Compound  Space group  Case  Theory  Remark  Result
S7Sn4Te  P3m1, #156  -1.5% biaxial strain in the (0001) plane  PBE+D3(BJ)  -  density of states N(E) averaged over approximately E_F ± 0.4 eV 0.168 states/eV per atom; strain energy E_s 4.629 meV/atom; mean in-plane stress (negative in compression) -2.042 GPa
YCu4Al8  I4/mmm  +1.5% biaxial strain in the (001) plane  GGA-PBEsol  -  density of states N(E) averaged over approximately E_F ± 0.4 eV 0.278 states/eV per atom; strain energy E_s 4.548 meV/atom; mean in-plane stress (negative in compression) 3.321 GPa
Mn4Ni3Pd  Im-3m, #229  at 4 GPa  GGA-PBE  -  density of states N(E) averaged over approximately E_F ± 0.4 eV 0.704 states/eV per atom; maximum atom-resolved spin moment 3.756 μB
Cr4HfN6Zr  P3m1, #156  -  RPBE  -  density of states N(E) averaged over approximately E_F ± 0.4 eV 0.358 states/eV per atom; spin polarization around the Fermi energy 12.37 %; maximum atom-resolved spin moment 2.667 μB
Fe2IrPd  P4/mmm  -0.8% biaxial strain in the (001) plane  RPBE  doubtful: the average over energy may be far from the value at the Fermi level itself, and can even change the other way  density of states N(E) averaged over approximately E_F ± 0.4 eV 0.761 states/eV per atom
Al7CCl12  R-3, #148  -  PBE+D3(BJ)  doubtful  density of states N(E) averaged over approximately E_F ± 0.4 eV 0.182 states/eV per atom
S3TeZr2  Pmn2_1, #31  -3% biaxial strain in the (010) plane, other dimensions held  GGA-PBE  -  density of states N(E) averaged over approximately E_F ± 0.4 eV 0.409 states/eV per atom
Li2Au3Cl6  C2/m  at 4.5 GPa  revTPSS  doubtful  density of states N(E) averaged over approximately E_F ± 0.4 eV 0.323 states/eV per atom
MoS4Te4W3  Pm, #6  -  GGA-PBEsol  -  density of states N(E) averaged over approximately E_F ± 0.4 eV 0.321 states/eV per atom
HfO8TiW2  Pmmm, #47  -0.8% biaxial strain in the (010) plane  LAK  -  density of states N(E) averaged over approximately E_F ± 0.4 eV 0.558 states/eV per atom
Se4TaW  P-3m1, #164  +1.6% uniaxial strain along [1-100]  DFT-LDA  -  density of states N(E) averaged over approximately E_F ± 0.4 eV 0.339 states/eV per atom
B4CoIr10Mg4Ni  P4/m, #83  -3.6% biaxial strain in the (001) plane, other dimensions held  r²SCAN  -  density of states N(E) averaged over approximately E_F ± 0.4 eV 0.408 states/eV per atom; spin polarization around the Fermi energy -15.49 %; maximum atom-resolved spin moment 2.155 μB
IrMo3O8  R-3, #148  -0.8% biaxial strain in the (0001) plane  GGA-PBE  -  density of states N(E) averaged over approximately E_F ± 0.4 eV 0.362 states/eV per atom; spin polarization around the Fermi energy 42.50 %; maximum atom-resolved spin moment 0.907 μB; strain energy E_s 2.159 meV/atom; mean in-plane stress (negative in compression) -4.209 GPa
Ge2Si7Sn7  P3m1, #156  at 3 GPa  r²SCAN  -  density of states N(E) averaged over approximately E_F ± 0.4 eV 0.133 states/eV per atom
Ba2FeO6Sn  Pmmm, #47  -  GGA-PBE  -  density of states N(E) averaged over approximately E_F ± 0.4 eV 0.104 states/eV per atom; spin polarization around the Fermi energy -6.67 %; maximum atom-resolved spin moment 3.370 μB; energy relative to the P4/mmm phase -2.34 meV/atom
NbS5Se3Sn3  P3m1, #156  -  r²SCAN  -  density of states N(E) averaged over approximately E_F ± 0.4 eV 0.296 states/eV per atom
Cr3O  P-31c, #163  -  GGA-PBE  -  density of states N(E) averaged over approximately E_F ± 0.4 eV 1.128 states/eV per atom
Ge2Ir3Ni5Si6  Pm, #6  -  GGA-PBEsol  -  density of states N(E) averaged over approximately E_F ± 0.4 eV 0.302 states/eV per atom
IrNi3Si8  P4/mmm, #123  -  GGA-PBEsol  -  density of states N(E) averaged over approximately E_F ± 0.4 eV 0.200 states/eV per atom
Au4In6Rb  P-6m2, #187  -  r2SCAN+D4  -  density of states N(E) averaged over approximately E_F ± 0.4 eV 0.324 states/eV per atom
Pb2RuNbO6  P4/mbm  -  DFT-LDA  -  density of states N(E) averaged over approximately E_F ± 0.4 eV 0.365 states/eV per atom; spin polarization around the Fermi energy -22.93 %; maximum atom-resolved spin moment 0.383 μB
CHfNZr  Pm, #6  +1% uniaxial strain along [010]  GGA-PBE  -  density of states N(E) averaged over approximately E_F ± 0.4 eV 0.236 states/eV per atom
TiMoSe2Te2  Pm  at 0.5 GPa  r2SCAN+rVV10  -  density of states N(E) averaged over approximately E_F ± 0.4 eV 0.583 states/eV per atom
FeSe  Cmme, #67  +3% uniaxial strain along [010]  DFT-LDA  -  density of states N(E) averaged over approximately E_F ± 0.4 eV 0.680 states/eV per atom; maximum atom-resolved spin moment 1.202 μB